Within PBEsol on HSE06 geometries, a substitutional C impurity at the Al site adjacent to a substitutional Y impurity at the Al site in sapphire (Al2O3) (charge 0, spin 1/2, about C1 symmetry, nucleus: O with 1 C at 1.38 Å, 2 Al at 1.94 to 2.17 Å and 1 Y at 2.29 Å, 1.38 Å from the atom with the most spin) is found to have a ¹⁷O isotropic hyperfine coupling constant of -10.9 MHz, a ¹⁷O dipolar hyperfine coupling T (A∥ = a_iso + 2T) of -14.5 MHz, a ¹⁷O quadrupolar coupling constant C_Q of -8.62 MHz and a site spin magnetisation (Voronoi-cell integration) of 0.082 electrons. Interstitial H adjacent to an O self-interstitial in monoclinic HfO2 [P21/c] (spin-polarized, total moment 1 μB at charge state -2 and 0 μB at charge state -3, not the lowest-energy structure but a metastable one at charge state -3) was studied in DFT-HSE06 (remark: one charge is never the lowest (negative U); the pair isn't bound at some charges), where its mass-weighted atomic displacement between the relaxed -2 and -3 charge states equals 9.98 amu^½ Å and its largest atom displacement on changing charge state, -2/-3 equals 1.02 angstrom. Interstitial Pd in zinc-blende CdTe was studied in DD-RSH-CAM (remark: a lower state may be missing; this method missed its lab check on levels), where its FWHM at 300 K of the luminescence from electron capture by a centre of charge +1 equals 0.26 eV. Within transition-state theory on RPBE with r2SCAN+rVV10's prefactor, a single Mo adatom on Al(111) under 3% of biaxial tension (remark: not checked against measurements; functionals disagree on its spin; the prefactor is assumed, and may be tenfold off) is found to have a rate constant k_ex(25 °C) per path for exchange with a surface atom of 1.7e+11 s⁻¹ and a rate constant k_ex(100 °C) per path for exchange with a surface atom of 3.8e+11 s⁻¹.